First-principles data

MoN [P63/mmc] | PBEsol | average DOS within approximately ±0.4 eV of the Fermi level: 0.411 states/eV per atom
LaZnSi [P63/mmc], neutral interstitial Zn, supercell of 24 atoms | PBEsol | average DOS within approximately ±0.4 eV of the Fermi level: 0.472 states/eV per atom
Al2PAs [I-42d] | r2SCAN (remark: doubtful) | CBM effective mass: 0.32 m0
Ta2AlC(11-20) [R3m], 9.2 Å thick layer | HSE06 | E_vac − EF: 3.65 eV
MgHgZn2Se4 [Cm] | r2SCAN | calculated bandgap: 1.21 eV
Sc4SeS3 [Cmmm], neutral S-on-Se antisite defect, supercell of 32 atoms | PBEsol | average DOS within approximately ±0.4 eV of the Fermi level: 0.496 states/eV per atom
Na4Ag2ICl5 [C2/m] | PBEsol | GH: 12.03 GPa | E_Hill: 32.09 GPa | highest Γ-point phonon frequency of the simulation cell: 206.5 1/cm | E_mix (ref. Na2AgCl3 and Na2AgI3, both Immm): 15.52 meV atom⁻¹ | Poisson's ratio (Voigt–Reuss–Hill average): 0.333 | polycrystalline longitudinal elastic wave velocity vl: 3.597 km s⁻¹
Ca2NBr [R-3m], neutral vacancy on the Ca sublattice, 28-atom host supercell, chemical potentials taken from the elemental phases | TPSS (remark: doubtful: it includes the strain energy of another functional's geometry) | E_f: 4.82 eV